We ran RPBE-D3//r²SCAN+rVV10 on ZrCp2Me2 adsorbed on α-cristobalite SiO2(101) with 4.9 single silanols per nm² (molecular adsorption, coverage 0.61 nm⁻²) (remark: the same calculation in r2SCAN+rVV10 missed its lab check) and found that its ΔE$_{ads}$ (negative means binding) is -0.75 eV.
When Sn(OtBu)4 adsorbed on hydroxylated α-Al2O3(0001), with 15.3 bridging OH per nm² (coverage 0.73 per nm², intact) is calculated with r²SCAN+rVV10 (remark: not checked against measurements), the ΔE$_{ads}$ (negative means binding) is -0.96 eV.
When Ru(EtCp)(dmpd) adsorbed on Ru(0001) (dmpd: 2,4-dimethylpentadienyl) is calculated with rev-vdW-DF2 (remark: this method missed its lab check; an adsorbed state has a lower form, perhaps behind a barrier), the binding energy to the surface (negative if bound) is -1.49 eV and the reaction energy of formation from solid ruthenium, gaseous CH$_{4}$ and gaseous H$_{2}$ is 12.64 eV.
When the CH$_{3}$CHO/W(110) adsorption system is calculated with RPBE//rev-vdW-DF2 (remark: the same calculation in rev-vdW-DF2 missed its lab check), the binding energy to the surface (negative if bound) is -1.23 eV and the formation energy w.r.t. CH$_{4}$(g) + H$_{2}$O(g) + H$_{2}$(g) is 1.47 eV.
When F$_{2}$ on the bare surface of amorphous InGaZnO$_{4}$ (molecular adsorption, coverage 0.86 nm⁻²) is calculated with ωB97M-V//r²SCAN+rVV10 (remark: not checked against measurements; one small patch, and a learned potential made the glass; at best metastable, as a reacted form is lower in r2SCAN+rVV10), the ΔE$_{ads}$ (negative means binding) is -0.11 eV.
When BMe3 adsorbed on bare Ge(100), with buckled dimers (p(2×2)) (molecular adsorption, coverage 0.78 nm⁻²) is calculated with RPBE-D3//r²SCAN+rVV10 (remark: the same calculation in r2SCAN+rVV10 missed its lab check), the ΔE$_{ads}$ (negative means binding) is -0.37 eV.
We ran RPA+rSE@PBEsol//r²SCAN+rVV10 on HF adsorbed on freestanding monolayer h-BN (molecular adsorption, coverage 0.74 nm⁻²) (remark: not checked against measurements) and found that its ΔE$_{ads}$ (negative means binding) is -0.18 eV.
We ran rev-vdW-DF2 on the MoF$_{6}$/Mo(111) adsorption system (remark: this method missed its lab check) and found that its binding energy to the surface (negative if bound) is -3.25 eV and its reaction energy of formation from solid molybdenum, gaseous HF and gaseous H$_{2}$ is -4.69 eV.
When SiH4 adsorbed on Si(111), with one Cl on each top Si atom (coverage 0.87 per nm², intact) is calculated with RPA+rSE@PBEsol//r²SCAN+rVV10 (remark: not checked against measurements), the ΔE$_{ads}$ (negative means binding) is -0.14 eV.
When HI adsorbed on Sc/Si-terminated ScSi(010) (axes c < a < b) is calculated with rev-vdW-DF2 (remark: this method missed its lab check), the binding energy to the surface (negative if bound) is -0.70 eV.
When H$_{2}$O on (111)-oriented diamond with a single hydrogen atom bonded to every surface carbon (molecular adsorption, coverage 1.14 nm⁻²) is calculated with r²SCAN+rVV10 (remark: not checked against measurements), the ΔE$_{ads}$ (negative means binding) is -0.13 eV.
We ran RPA+rSE@PBEsol//r²SCAN+rVV10 on GaMe3 adsorbed on Si0.5Ge0.5(100)-(2×1), with one H on each dimer atom (coverage 0.82 per nm², intact) (remark: not checked against measurements; one random arrangement of the alloy; at best metastable, as a reacted form is lower in r2SCAN+rVV10) and found that its ΔE$_{ads}$ (negative means binding) is -0.52 eV.
We ran optB88-vdW//rev-vdW-DF2 on single-atom Cl adsorbate on the Rh(211) facet (remark: the same calculation in rev-vdW-DF2 missed its lab check) and found that its binding energy to the surface (negative if bound) is -3.84 eV and its formation energy referenced to gas-phase HCl and H$_{2}$ is -1.63 eV.
We ran ωB97M-V//r²SCAN+rVV10 on SiMe2(NMe2)2 adsorbed on hydroxylated anatase TiO2(001), with 4.7 terminal OH per nm² (molecular adsorption, coverage 0.78 nm⁻²) (remark: not checked against measurements; the real surface's reconstruction is left out; at best metastable, as a reacted form is lower in r2SCAN+rVV10) and found that its ΔE$_{ads}$ (negative means binding) is -1.06 eV.
When NEt3 adsorbed on amorphous HfO2 with 6.7 OH per nm² (coverage 0.84 per nm², intact) is calculated with HSE06-D3//r²SCAN+rVV10 (remark: not checked against measurements; one small patch, and a learned potential made the glass), the ΔE$_{ads}$ (negative means binding) is -1.19 eV.
We ran rev-vdW-DF2 on RuCpEt(CO)2 adsorbed on bare Cu(111) (molecular adsorption, coverage 1.14 nm⁻²) (remark: the same calculation in r2SCAN+rVV10 missed its lab check) and found that its ΔE$_{ads}$ (negative means binding) is -0.65 eV.
We ran r²SCAN+rVV10//rev-vdW-DF2 on SiH$_{2}$I$_{2}$/MoSi$_{2}$(10$\bar{1}$1) (hexagonal phase, Si termination) (remark: the same calculation in rev-vdW-DF2 missed its lab check) and found that its binding energy to the surface (negative if bound) is -0.63 eV and its formation energy w.r.t. HI(g) + SiH$_{4}$(g) + H$_{2}$(g) is -2.04 eV.
When Zr(NMe2)4 adsorbed on Ir(111), with a quarter layer of O in fcc hollows (2×2) (molecular adsorption, coverage 0.98 nm⁻²) is calculated with rev-vdW-DF2 (remark: not checked against measurements), the ΔE$_{ads}$ (negative means binding) is -3.24 eV.
When Cl(ads) on CoSi(100) with mixed Co–Si termination and 16.6 Si(ads) per nm² already present (in-plane cell area 1.56 nm²) is calculated with optB88-vdW//rev-vdW-DF2 (remark: the same calculation in rev-vdW-DF2 missed its lab check on clean surfaces; the surface itself rearranges; the layer rearranges into a lower form than its reference), the binding energy to the surface (negative if bound) is -4.65 eV.
We ran r²SCAN+rVV10//rev-vdW-DF2 on surface-bound SiH$_{3}$Cl on silicon-terminated Mo$_{5}$Si$_{3}$(110) (remark: the same calculation in rev-vdW-DF2 missed its lab check) and found that its binding energy to the surface (negative if bound) is -1.43 eV and its formation energy w.r.t. SiH$_{4}$(g) + HCl(g) + H$_{2}$(g) is -2.22 eV.
We ran rev-vdW-DF2 on HN(CH$_{3}$)$_{2}$ adsorbed on the nitrogen-terminated (10$\bar{1}$1) face of epsilon-phase TaN (remark: this method missed its lab check) and found that its binding energy to the surface (negative if bound) is -1.92 eV and its formation energy w.r.t. CH$_{4}$(g) + NH$_{3}$(g) + H$_{2}$(g) is -0.03 eV.
When H$_{2}$S on beta-Si$_{3}$N$_{4}$ (10$\bar{1}$0) having 4.5 NH$_{2}$/nm² plus 4.5 NH/nm² (molecular adsorption, coverage 0.76 nm⁻²) is calculated with RPA@PBEsol//r²SCAN+rVV10 (remark: not checked against measurements), the ΔE$_{ads}$ (negative means binding) is -0.27 eV.
When the H$_{2}$ + clean bixbyite Y$_{2}$O$_{3}$(111) system (molecular adsorption, coverage 0.52 nm⁻²) is calculated with ωB97M-V//r²SCAN+rVV10, the ΔE$_{ads}$ (negative means binding) is -0.18 eV.
We ran r²SCAN+rVV10 on HF(ads) on bare α-phase MoO$_{3}$(010) (molecular adsorption, coverage 0.77 nm⁻²) (remark: not checked against measurements) and found that its ΔE$_{ads}$ (negative means binding) is -0.30 eV.
We ran optB88-vdW//rev-vdW-DF2 on Ni(dmap)2 adsorbed on Ni/Si-terminated NiSi(111) precovered with 2.6 Si per nm² (1.54 nm² cell, dmap: 1-dimethylamino-2-propoxide) (remark: the same calculation in rev-vdW-DF2 missed its lab check on clean surfaces) and found that its binding energy to the surface (negative if bound) is -2.04 eV.
When CH3NCH2 adsorbed on Si-terminated C54-TiSi2(111) precovered with 8.8 Si per nm² (1.36 nm² cell) is calculated with optB88-vdW//rev-vdW-DF2 (remark: the same calculation in rev-vdW-DF2 missed its lab check on clean surfaces), the binding energy to the surface (negative if bound) is -1.40 eV and the change in adsorption energy relative to the clean surface (positive = weaker binding) is 0.33 eV.
When surface-bound CH$_{3}$CHCH$_{2}$ on aluminum-terminated θ-CuAl$_{2}$(001) is calculated with optB88-vdW//rev-vdW-DF2 (remark: the same calculation in rev-vdW-DF2 missed its lab check), the binding energy to the surface (negative if bound) is -1.15 eV and the formation energy referenced to gas-phase CH$_{4}$ and H$_{2}$ is 1.65 eV.
When MoO2Cl2 adsorbed on bare InP(110) (coverage 0.68 per nm², intact) is calculated with HSE06-D3//r²SCAN+rVV10 (remark: the same calculation in r2SCAN+rVV10 missed its lab check), the ΔE$_{ads}$ (negative means binding) is -1.76 eV.
When AlH2(N(CH3)2) adsorbed on Al-terminated γ-TiAl(110) is calculated with RPBE//rev-vdW-DF2 (remark: the same calculation in rev-vdW-DF2 missed its lab check), the binding energy to the surface (negative if bound) is -1.49 eV and the formation energy w.r.t. Al(s) + CH$_{4}$(g) + NH$_{3}$(g) + H$_{2}$(g) is 1.28 eV.
When HexSH adsorbed on bare monoclinic WO3(001) (molecular adsorption, coverage 0.92 nm⁻²) is calculated with r²SCAN+rVV10 (remark: not checked against measurements), the ΔE$_{ads}$ (negative means binding) is -1.44 eV.
When Ti(OiPr)4 adsorbed on bare AlN(10-10) (coverage 0.59 per nm², intact) is calculated with RPBE-D3//r²SCAN+rVV10 (remark: not checked against measurements), the ΔE$_{ads}$ (negative means binding) is -5.01 eV.
When SiCl$_{4}$ on GaN(10$\bar{1}$0) capped by one F per surface Ga and one H per surface N (molecular adsorption, coverage 1.01 nm⁻²) is calculated with RPBE-D3//r²SCAN+rVV10 (remark: not checked against measurements; at best metastable, as a reacted form is lower in r2SCAN+rVV10), the ΔE$_{ads}$ (negative means binding) is -0.44 eV.